Calculated properties

With DFT-PBEsol, we obtain for Cu2Al3 in P-3m1 an electronic density of states near the Fermi level (within about 0.4 eV) of 0.265 states/eV per atom.

With N12, we obtain for a neutral Se vacancy (V_Se) (site 2 of 3) in ordered InSe0.75S0.25 in P-3m1 (48-atom cell, μ_i = μ_i(pure element)) (remark: doubtful: it includes the strain energy of another functional's geometry) a defect formation enthalpy ΔH_f of 2.1 eV.

Calculations on I substituting for S (site 3 of 3) in hexagonal Ga2S3 in P61 (1 in 18) with DFT-r2SCAN yield an energy of substitution of 1.9 eV.

Calculations on an Al2InTi3(110) slab in P4/mmm (8.1 Å thick film) with DFT-HSE06 yield a work function Φ of 4.1 eV.

With optB88-vdW, we obtain for the (001) surface of SnGe2 in Imma (12.0 Å film, hydrogen-capped) (remark: doubtful: the gap is so narrow that the bands may be crossed or inverted) a theoretical minimum direct energy gap of 0.051 eV.

Calculations on the (10-10) surface of CaZnGe in P-62m (17.9 Å film) with r2SCAN+SOC yield a surface energy γ of 1.1 J m-2.

With DFT-HSE06, we obtain for a Hf2S3(010) slab in C2/m (15.9 Å thick film) an electronic density of states near the Fermi level (within about 0.2 eV) of 0.309 states/eV per atom.

Calculations on a neutral Co vacancy (V_Co) in CoZrSi3 in Cmmm (periodic cell with 50 atoms) with DFT-HSE06 yield an electronic density of states near the Fermi level (within about 0.4 eV) of 0.228 states/eV per atom.